crystal & space group & system & observed & method & remark & result \\
\hline
rhombohedral Zn$_2$Ga$_2$C$_3$ & R3m, no. 160 & lattice parameters set to Zn$_2$Sn$_2$C$_3$ values & - & PBEsol & - & mean distance to the nearest neighbour 2.109 Å; mean distance from the Ga site to its 4 nearest neighbours 2.186 Å \\
Ni3Cu & I4/mmm & +1.5% uniaxial strain along [110] & - & MEAM (force field) & - & energy relative to the unstrained cell 1.600 meV/atom; uniaxial stress, positive in tension 2.982 GPa \\
Ge9Sn2Si & Cm & +1.5% uniaxial strain along [001] & - & PBE+D3(BJ) & - & density of states within about 0.4 eV of the Fermi level 0.048 states/eV per atom \\
hexagonal Ti$_7$Nb$_2$ & P-6m2, no. 187 & - & - & PBE & - & lattice constant a 4.636 Å; lattice constant c 8.401 Å; density 5.532 g/cm³; mean distance to the nearest neighbour 2.714 Å; shortest distance from Ti to its first shell of neighbours 2.676 Å; longest distance from Ti to its first shell of neighbours 3.027 Å \\
SrTiO3 & P4mm & - & SrTiO3 (cubic perovskite): smallest direct gap = 3.75 eV (Γ-Γ) & HSE06 & - & calculated smallest direct gap 3.779 eV \\
rhombohedral YSc$_3$AlN$_5$ & R3m, no. 160 & - & - & MACE-MPA-0 (machine-learned potential) & without LO-TO splitting & highest zone-center phonon frequency 649 cm-1 \\
WV3Si2Ge2 & Pm & - & - & PET-OMAD-S (machine-learned potential) & doubtful: it relaxed to a cell whose proportions differ from the given one's by over 8% & volume 14 Å³/atom \\
ordered Sn$_{0.5}$Ge$_{0.5}$HfO$_3$ & - & 2D slab, ε$_{biax}$ = +1.5% in plane & - & PBEsol & - & calculated smallest direct gap 3.419 eV \\
monoclinic ordered Ga$_{0.75}$Al$_{0.25}$P$_{0.75}$As$_{0.25}$ & Cm, no. 8 & - & - & PBEsol & - & shortest distance from Al to its first shell of neighbours 2.373 Å; longest distance from Al to its first shell of neighbours 2.447 Å \\
pyrochlore Cd$_2$Ta$_2$O$_7$ & - & - & band gap = 3.35 eV & r2SCAN & - & calculated band gap 2.6 eV \\
NiAs-type AlAs & P63/mmc & - & - & PBEsol & - & density of states within about 0.2 eV of the Fermi level 0.206 states/eV per atom; mean Fermi velocity 6.506 10⁵ m/s; energy relative to the wurtzite structure 164.5 meV/atom \\
Pb2Ti4O9F2 & C2/m & - & - & PBEsol & - & volume 12 Å³/atom \\